HISS gives the (100) surface of Fe8Al2Si (space group C2/m) (15.0 Å film) a calculated band gap of 0.00 eV. LDA predicts that Ga at the B position in BIn2LaRu2 (space group P4/mmm) (1-in-4 replacement) has a density of states within about 0.4 eV of the Fermi level of 0.455 states/eV per atom. r2SCAN predicts that Ba5SeS3Te (space group Imm2) has an energy of mixing from Ba5Se4Te and Ba5S4Te in the Immm structure of 6.068 meV/atom. HISS predicts that the (010) surface of InGaS2 (space group P21/m) (5.5 Å film) has a calculated smallest direct gap of 2.491 eV. HSE06 predicts that Te at the Se position (6-fold site) in Sc6Se8Zr (space group I4/mmm) (1-in-16 replacement) has a substitution energy of 1.34 eV. OFR2 predicts that a neutral O vacancy (next to 1 V) in VRuMo2O10 (space group P4) (28-atom cell, from the pure elements) (remark: doubtful: it includes the strain energy of another functional's geometry) has a defect formation energy of 3.26 eV. PET-OMat-S (machine-learned potential) gives HfS6Zr2 (space group P-31m) (remark: doubtful: it includes the strain energy of another functional's geometry) an energy of formation of -1.56 eV per atom. r2SCAN predicts that Li substituting for Zn in ZnGeH6 (space group R-3) (1 in 4) has a density of states within about 0.4 eV of the Fermi level of 0.109 states/eV per atom. r²SCAN+D3(BJ) gives a neutral vacancy on the Se sublattice (site 1 of 3) in gallium(III) selenide (space group C2/m) (cell size N_atoms = 30) a mean outward shift of the defect site's first shell of neighbours of -0.045 Å and a largest shift of a host atom of 0.799 Å. r2SCAN gives Nb8NiPt3 (space group I4mm) a transverse speed of sound in a polycrystal of 2.285 km/s and an elastic Debye temperature of 299.2 K. r2SCAN predicts that a 2D slab of Mo3NbS4Se4 (space group Cm) (1L nanosheet) has a work function of 5.75 eV. r²SCAN+SOC gives the (100) surface of CaRuIrSi2 (space group I-4m2) (4.1 Å film) a density of states within about 0.2 eV of the Fermi level of 0.644 states/eV per atom. Experimentally, NbC (NaCl type, Fm-3m) has a Debye temperature of 740 K (from elastic constants). r2SCAN gives niobium carbide (space group Amm2) an elastic Debye temperature of 524.8 K. r²SCAN+rVV10 gives MnPd4Zn3 (space group Pmmm) an energy of formation of -0.58 eV per atom. HSE06 gives the (001) surface of Hf2Pt3 (space group I4/mmm) (21.8 Å film) (remark: doubtful: it includes the strain energy of another functional's geometry) a surface energy of 2.32 J/m². r2SCAN predicts that Mg at the Ag position in AgCl6Na2Sb (space group R3) (1-in-4 replacement) has a calculated widest gap near the Fermi level of 1.985 eV and a calculated gap between filled and empty levels of 0.000 eV. r2SCAN predicts that neutral O at an interstitial site in IrPTi (space group Pnma) (24-atom supercell, referenced to the pure elements) has a defect formation energy of -0.60 eV. PET-OMat-S (machine-learned potential) gives Pt2AuSn4 (space group R-3m) an elastic constant C44 of 21.28 GPa, a Poisson's ratio (Hill average) of 0.379, a longitudinal speed of sound in a polycrystal of 3.332 km/s, a transverse speed of sound in a polycrystal of 1.470 km/s and an elastic Debye temperature of 174.1 K. AM05 gives a neutral vacancy on the Si sublattice (site 1 of 3) in Ge3Si3Sn4 (space group Cm) (30-atom supercell, referenced to the pure elements) (remark: doubtful: it includes the strain energy of another functional's geometry) a defect formation energy of 2.10 eV. HSE06 predicts that Mg4Co (space group I4/m) has a density of states within about 0.4 eV of the Fermi level of 0.255 states/eV per atom. HISS predicts that the (100) face of B3N2P (space group I-4m2) (6.9 Å thin film) has a calculated band gap of 1.39 eV. PBEsol gives the (110) surface of Y2PdGe (space group P21/m) (10.0 Å film) a surface energy of 1.62 J/m². PBEsol predicts that a neutral Fe-on-In antisite in Fe6InN2Zn (space group Fm-3m) (cell size N_atoms = 40) has a density of states within about 0.4 eV of the Fermi level of 1.026 states/eV per atom, a spin polarisation near the Fermi level of -24.37 %, a net spin moment of the cell of 42.54 μB and a largest spin moment on one atom of 2.985 μB. r2SCAN predicts that a neutral vacancy on the Pb sublattice (next to 6 S) in Pb7S6Se (space group R-3) (28-atom supercell, referenced to the pure elements) (remark: doubtful) has a defect formation energy of 2.20 eV. PBEsol predicts that a neutral Zn-on-Sn antisite (site 1 of 3) in AgCa2Sn4Zn3 (space group P-4m2) (cell size N_atoms = 30) (remark: doubtful: it relaxed to a cell whose proportions differ from the given one's by over 8%) has a density of states within about 0.4 eV of the Fermi level of 0.294 states/eV per atom. r²SCAN+rVV10 gives S4Se4SnW3 (space group Pm) a density of states within about 0.4 eV of the Fermi level of 0.207 states/eV per atom. r2SCAN predicts that Al at the Si position (3-fold site) in FeSc2Si2 (space group C2/m) (1-in-12 replacement) has a lattice constant a of 9.859 Å, a lattice constant b of 3.993 Å, a lattice constant c of 9.403 Å, a mean distance from the doped site to its 3 nearest neighbours of 2.352 Å and a change in volume per atom of 0.969 %. PBEsol gives Cd2ORb2SSe (space group P-1) a hole mass (harmonic mean over directions) of 0.628 m_e and an energy of mixing from Rb2Cd2OSe2 and Rb2Cd2OS2 in the C2/m structure of 1.994 meV/atom. r2SCAN gives P at the O position (next to 2 Ru) in O5RuW (space group Pmma) (1-in-20 replacement) a density of states within about 0.4 eV of the Fermi level of 0.213 states/eV per atom. r²SCAN+rVV10 gives MoP2 (space group Cmc21) a density of states within about 0.4 eV of the Fermi level of 0.159 states/eV per atom. OFR2 predicts that pentaniobium trisilicide (space group I4/mcm) has a density of states within about 0.4 eV of the Fermi level of 0.414 states/eV per atom. rVV10 predicts that Hf2NbS8Sn (space group P2/m) has a bulk modulus of 39 GPa.